Computed values

C2H2AgClN2S2 (No. 19) | r2SCAN+rVV10 | mean Ag Bader volume: 21.7 Å³ | mean C Bader volume: 9.2 Å³ | mean N Bader volume: 13.2 Å³ | mean H Bader volume: 4.0 Å³ | mean S Bader volume: 23.0 Å³ | mean Cl Bader volume: 29.5 Å³
Fr2LiAsS4 (No. 36) | r2SCAN+rVV10 | mean Fr Bader volume: 42.7 Å³ | mean Li Bader volume: 3.7 Å³ | mean As Bader volume: 14.4 Å³ | mean S Bader volume: 35.2 Å³
Cs6Po2O (No. 164) | r2SCAN+rVV10 | mean Cs Bader volume: 39.3 Å³ | mean Po Bader volume: 65.1 Å³ | mean O Bader volume: 19.0 Å³
CsHgI2F (No. 11) | r2SCAN+rVV10 | mean Cs Bader volume: 38.1 Å³ | mean Hg Bader volume: 24.1 Å³ | mean I Bader volume: 49.0 Å³ | mean F Bader volume: 17.1 Å³
YCoGe2 (No. 63) | DFT (r2SCAN) | mean Y Bader volume: 15.6 Å³ | mean Co Bader volume: 14.3 Å³ | mean Ge Bader volume: 20.1 Å³
BaSr4Zn2 (No. 65) | DFT (r2SCAN) | mean Ba Bader volume: 41.6 Å³ | mean Sr Bader volume: 34.1 Å³ | mean Zn Bader volume: 49.7 Å³
Sr2BiGaTe5 (No. 36) | r2SCAN+rVV10 | mean Sr Bader volume: 20.8 Å³ | mean Bi Bader volume: 26.0 Å³ | mean Ga Bader volume: 17.8 Å³ | mean Te Bader volume: 43.1 Å³
Ce3In (Pm-3m) | DFT (r2SCAN) | mean Ce Bader volume: 27.1 Å³ | mean In Bader volume: 35.9 Å³